Co2ZnSi (Fm-3m) by DFT (PBEsol) → average energy of a set of vacancies 0.50 eV
Li4SrN2 (I41/amd) by derived from HSE06, and from the study of doping limits (r2SCAN, against HSE06's band edges) → energy difference between the n-type and p-type doping limits 1.98 eV
ZrTiIr (Imma), (013) surface plane by r2SCAN meta-GGA → work function 3.88 eV
Zn2Ga2O5 (R3m) by r2SCAN meta-GGA → flatness of the equilibrium crystal shape 1, average surface energy of the equilibrium crystal shape 1.22 J/m^2
FeGa3 (P4_2/mnm) by HSE06 hybrid DFT → calculated direct gap Eg^dir 1.54 eV
Na2CdSnS4 (Pmn2_1) by r2SCAN meta-GGA → E_form -0.95 eV/atom
Ag2InGaTe4 (I-4) by r2SCAN+rVV10 → rigidity modulus 15 GPa, Young's modulus 41 GPa
ZnSiBiSb (R3m) by DFT (PBEsol) → rigidity modulus 11 GPa, Young's modulus 30 GPa
NbNi2 (Fd-3m), (111) surface plane by r2SCAN meta-GGA → surface formation energy 2.45 J/m^2
Sr3AlSb3 (Cmce) by DFT-LDA → bulk modulus K 40 GPa [measured: bulk modulus 34.2 GPa (speed of sound)]
GaGeO3 (R-3) by r2SCAN meta-GGA → magnetic moment 0.00 μB/atom
Mo9Se11 (P6_3/m) by r2SCAN meta-GGA → ρ 5.96 g/cm³, formation energy with respect to competing phases 52 meV/atom, cohesive energy per atom 4.49 eV/atom, Fermi-level density of states 0.45 per eV per atom
CaCd11Zn4Se16 (I-42m) by HSE06 hybrid DFT → calculated Eg (with SOC) 1.70 eV
Fe4BeSi2B (I4/mcm) by r2SCAN meta-GGA → cell volume per atom 10.1 Å³/atom
ScHf6N (C2/c) by r2SCAN meta-GGA → cell volume per atom 20.1 Å³/atom
Ca2SnO4 (Pbam) by HSE06 hybrid DFT → calculated direct gap Eg^dir 4.56 eV [measured: band gap 5.05 eV]